{"compound": "ordered Sn0.5Si3Ge2.5C", "space_group": "R3m", "method": "r²SCAN", "density of states within about 0.4 eV of the Fermi level [states/eV per atom]": 0.058}
{"compound": "La3Bi6SbAs2", "space_group": "C2/m", "system": "+1% biaxial strain in the (010) plane, other dimensions held", "method": "r2SCAN+SOC", "density of states within about 0.4 eV of the Fermi level [states/eV per atom]": 0.600}
{"compound": "Ag5Ge", "space_group": "Amm2", "method": "GGA-PBEsol", "density of states within about 0.4 eV of the Fermi level [states/eV per atom]": 0.324, "highest zone-centre vibration of the computed cell [cm⁻¹]": 174.3}
{"compound": "Cr2WRh9", "space_group": "P-3m1", "method": "GGA-PBEsol", "density of states within about 0.4 eV of the Fermi level [states/eV per atom]": 0.900, "spin polarisation near the Fermi level [%]": 34.16, "shear modulus (Hill average) [GPa]": 178.6, "Young's modulus (Hill average) [GPa]": 443.2, "elastic constant C11 [GPa]": 551.1, "elastic constant C12 [GPa]": 167.5}
{"compound": "AlB2-type hafnium diboride", "space_group": "P6/mmm", "method": "r²SCAN", "density of states within about 0.4 eV of the Fermi level [states/eV per atom]": 0.091, "Drude plasma energy (mean over directions) [eV]": 4.843, "Drude plasma energy (in the basal plane) [eV]": 4.906, "Drude plasma energy (along c) [eV]": 4.715, "resistivity times mean free path, ρλ (mean over directions) [10⁻¹⁶ Ω m²]": 21.55, "resistivity times mean free path, ρλ (in the basal plane) [10⁻¹⁶ Ω m²]": 20.99}
{"compound": "ordered La3Zn0.5Cd1.5", "space_group": "Amm2", "method": "r²SCAN", "density of states within about 0.4 eV of the Fermi level [states/eV per atom]": 1.080, "highest zone-centre vibration of the computed cell [cm⁻¹]": 125.4, "energy of mixing from La3Zn2 and La3Cd2 in the I4/mmm structure [meV/atom]": 9.553}
{"compound": "Ag2PbSeTe2", "space_group": "Cmc21", "method": "DFT-LDA", "density of states within about 0.4 eV of the Fermi level [states/eV per atom]": 0.571}
{"compound": "Ti2CoGa3", "space_group": "P4/mmm", "method": "DFT-LDA", "density of states within about 0.4 eV of the Fermi level [states/eV per atom]": 0.783, "spin polarisation near the Fermi level [%]": -4.43, "largest spin moment on one atom [μB]": 0.304}
{"compound": "Au3Sn6BiSb2", "space_group": "C2/m", "system": "-1.5% uniaxial strain along [001]", "method": "GGA-PBEsol", "density of states within about 0.4 eV of the Fermi level [states/eV per atom]": 0.461}
{"compound": "ordered CrSn1.5Ge0.5", "space_group": "Amm2", "method": "DFT-LDA", "density of states within about 0.4 eV of the Fermi level [states/eV per atom]": 0.640}
{"compound": "Zr5NbC2N4", "space_group": "Amm2", "method": "AM05", "density of states within about 0.4 eV of the Fermi level [states/eV per atom]": 0.539}
{"compound": "AlCu", "space_group": "P21/m", "method": "BEEF-vdW", "density of states within about 0.4 eV of the Fermi level [states/eV per atom]": 0.276}
{"compound": "ordered Ba0.25Ca0.25Sr0.5Au2", "space_group": "C2/m", "method": "GGA-PBEsol", "density of states within about 0.4 eV of the Fermi level [states/eV per atom]": 0.353, "highest zone-centre vibration of the computed cell [cm⁻¹]": 163.4}
{"compound": "PbGe3", "space_group": "I-42d", "method": "GGA-PBEsol", "density of states within about 0.4 eV of the Fermi level [states/eV per atom]": 0.112}
{"compound": "HfRh2Zn", "space_group": "Immm", "method": "DFT-LDA", "density of states within about 0.4 eV of the Fermi level [states/eV per atom]": 0.273}
{"compound": "NiCoS2", "space_group": "P-4m2", "system": "+1.5% uniaxial strain along [100], other dimensions held", "method": "r2SCAN+rVV10", "density of states within about 0.4 eV of the Fermi level [states/eV per atom]": 0.675, "highest zone-centre vibration of the computed cell [cm⁻¹]": 340.8, "largest spin moment on one atom [μB]": 1.876, "energy relative to the unstrained cell [meV/atom]": 1.711, "uniaxial stress, positive in tension [GPa]": 2.127}
{"compound": "YTi3Al8", "space_group": "R3m", "method": "SOGGA", "density of states within about 0.4 eV of the Fermi level [states/eV per atom]": 0.511}
{"compound": "ordered Ba0.5Ca0.5InN", "space_group": "Imma", "method": "r²SCAN", "density of states within about 0.4 eV of the Fermi level [states/eV per atom]": 0.175}
{"compound": "SnGe5P6", "space_group": "Cm", "system": "at 1.5 GPa", "method": "rVV10", "density of states within about 0.4 eV of the Fermi level [states/eV per atom]": 0.100}
{"compound": "Mg6Ga3Si2Ge", "space_group": "C2", "system": "-2.4% biaxial strain in the (001) plane", "method": "HISS", "density of states within about 0.4 eV of the Fermi level [states/eV per atom]": 0.151, "energy relative to the unstrained cell [meV/atom]": 11.08, "mean in-plane stress, positive in tension [GPa]": -3.740}
{"compound": "Y8Si5C", "space_group": "I-4", "method": "HSE", "density of states within about 0.4 eV of the Fermi level [states/eV per atom]": 0.266}
{"compound": "CrSe2 (chromium diselenide)", "space_group": "Pa-3", "system": "on the lattice of CrS2", "method": "HSE", "density of states within about 0.4 eV of the Fermi level [states/eV per atom]": 0.123, "spin polarisation near the Fermi level [%]": 12.88, "largest spin moment on one atom [μB]": 2.643}
{"compound": "spinel MgTi2O4", "system": "+1% biaxial strain in the (110) plane", "method": "LDA+U", "density of states within about 0.4 eV of the Fermi level [states/eV per atom]": 0.557}
{"compound": "Zr3Hf3Ge2Si", "space_group": "P-62m", "method": "r²SCAN", "density of states within about 0.4 eV of the Fermi level [states/eV per atom]": 0.545, "highest zone-centre vibration of the computed cell [cm⁻¹]": 423.0}
{"compound": "PdPt5Ge3", "space_group": "Amm2", "method": "AM05", "density of states within about 0.4 eV of the Fermi level [states/eV per atom]": 0.244}
{"compound": "BaAlAs2O8", "space_group": "P-3m1", "method": "HSE", "density of states within about 0.4 eV of the Fermi level [states/eV per atom]": 0.479, "elastic constant C11 [GPa]": 151.7, "elastic constant C12 [GPa]": 103.5, "elastic constant C13 [GPa]": 33.87, "elastic constant C33 [GPa]": 75.01, "elastic constant C44 [GPa]": -111.2}
{"compound": "Mn3PtN", "space_group": "P-4m2", "method": "r²SCAN", "density of states within about 0.4 eV of the Fermi level [states/eV per atom]": 0.424, "shear modulus (Hill average) [GPa]": 77.07, "Young's modulus (Hill average) [GPa]": 194.4, "elastic constant C11 [GPa]": 254.4, "elastic constant C12 [GPa]": 67.11, "elastic constant C13 [GPa]": 81.23}
{"compound": "ordered CoNiAs0.5P0.5", "space_group": "Imma", "method": "r2SCAN+rVV10", "remark": "doubtful: the average over energy may be far from the value at the Fermi level itself, and can even change the other way", "density of states within about 0.4 eV of the Fermi level [states/eV per atom]": 0.394}
{"compound": "VTe4", "space_group": "C2/c", "method": "DFT-LDA", "density of states within about 0.4 eV of the Fermi level [states/eV per atom]": 0.551, "largest spin moment on one atom [μB]": 0.001}
{"compound": "InGeSb", "space_group": "P213", "method": "optB88-vdW", "density of states within about 0.4 eV of the Fermi level [states/eV per atom]": 0.588}
{"compound": "IrCo", "space_group": "Fddd", "method": "mBEEF", "density of states within about 0.4 eV of the Fermi level [states/eV per atom]": 1.048, "spin polarisation near the Fermi level [%]": -15.30, "largest spin moment on one atom [μB]": 1.794}
{"compound": "ordered Ta5Mo0.5W0.5", "space_group": "C2/m", "system": "+1.5% biaxial strain in the (001) plane", "method": "TM", "density of states within about 0.4 eV of the Fermi level [states/eV per atom]": 1.149}